First-principles data

Calculations on CCCC(CF2)O adsorbed on Al-terminated θ-CuAl2(001) with rev-vdW-DF2 yield a nearest surface Al distance from adsorbate C of 2.09 Å, a nearest surface Al distance from adsorbate O of 1.83 Å, a r_max(C–C), adsorbate-internal bonds of 1.48 Å, a carbon–oxygen bond length in the adsorbate of 1.33 Å and a carbon–fluorine bond length in the adsorbate of 1.38 Å. With rev-vdW-DF2, we obtain for HCN(ads) on Al₃Sc(111) with Al/Sc termination a nearest surface Al distance from adsorbate C of 2.06 Å, a nearest surface Sc distance from adsorbate C of 2.44 Å, a nearest surface Al distance from adsorbate N of 1.91 Å, a nearest surface Sc distance from adsorbate N of 2.16 Å, a carbon–hydrogen bond length in the adsorbate of 1.11 Å and a carbon–nitrogen bond length in the adsorbate of 1.51 Å. With rev-vdW-DF2, we obtain for cyclo[CH2CH2CHCHCH] adsorbed on Al-terminated γ-TiAl(110) a nearest surface Al distance from adsorbate C of 2.19 Å and a r_max(C–C), adsorbate-internal bonds of 1.56 Å. Calculations on CH₃CC_ad on the NiAl(110) facet terminated by both Al and Ni in the presence of 12.8 preadsorbed aluminum atoms per nm² (0.94 nm² cell) with rev-vdW-DF2 yield a nearest surface Al distance from adsorbate C of 2.03 Å, a r_max(C–C), adsorbate-internal bonds of 1.51 Å and a d_max(C-H) within the adsorbate of 1.11 Å. With rev-vdW-DF2, we obtain for cyclic surface species [CCCCHCH] on the Al termination of RuAl(100) a nearest surface Al distance from adsorbate C of 1.92 Å, a nearest surface Ru distance from adsorbate C of 2.51 Å, a r_max(C–C), adsorbate-internal bonds of 1.47 Å and a carbon–hydrogen bond length in the adsorbate of 1.09 Å. With rev-vdW-DF2, we obtain for CH₃CCH/Al₃Ti(110) (Al-terminated) a nearest surface Al distance from adsorbate C of 2.05 Å, a nearest surface Ti distance from adsorbate C of 2.20 Å, a d_max(C-H) within the adsorbate of 1.11 Å and a r_max(C–C), adsorbate-internal bonds of 1.53 Å. With r²SCAN+rVV10, we obtain for NiCp2 adsorbed on bare α-Al2O3(0001) (coverage 0.73 per nm², intact) (remark: partly dissociated, with a bond stretched by over 18%) a minimum C-Al distance between adsorbate C and surface Al of 2.10 Å, a minimum Ni-O distance between adsorbate Ni and surface O of 2.00 Å, a largest adsorption-induced change in Ni-C bond length of 2.090 Å and a largest C-C bond length change, adsorbed minus free molecule of 0.038 Å. With rev-vdW-DF2, we obtain for HCN adsorbed on Al-terminated Al3Ta(110) a nearest surface Al distance from adsorbate C of 2.07 Å, a nearest surface Ta distance from adsorbate C of 2.38 Å, a nearest surface Al distance from adsorbate N of 1.91 Å, a nearest surface Ta distance from adsorbate N of 2.27 Å, a carbon–hydrogen bond length in the adsorbate of 1.12 Å and a carbon–nitrogen bond length in the adsorbate of 1.43 Å.